- hydroxylated α-cristobalite SiO2(101) (single silanols, 4.9 OH/nm²), band of the rock of CH3 bonded to Si (mixed with the antisymmetric Si-C stretch of CH3 bonded to Si; the 2nd highest in wavenumber of 3 such; 2 modes per cell) at the reacting site before the step O-SiMe3* + SiCl4 → O-SiCl3* + SiMe3Cl (earlier: SiMe3(NMe2) binds at O-H and loses NMe2 as HNMe2), 1.6 nm² surface cell: DFT (PBEsol) (remark: not checked against measurements) integrated IR absorption intensity per cell, polarised along the surface normal 0.2 km/mol